Al(CH₃)Cl₂(ads) → Al(CH₃)Cl(ads) + Cl(ads) on the Co(0001) surface by rev-vdW-DF2 (remark: this method missed its lab check; a bond is so stretched that an adsorbate may be little more than its pieces; further bonds break past the saddle) -> activation barrier from the adsorbed reactant 0.01 eV
reaction tmeda* → CH3N(CH3)CH2CH2* + N(CH3)2* on Al-terminated Ni2Al3(10-11), tmeda: tetramethylethylenediamine by rev-vdW-DF2 (remark: this method missed its lab check) -> activation barrier from the adsorbed reactant 1.12 eV, energy of the transition state relative to the gas-phase reactant -0.53 eV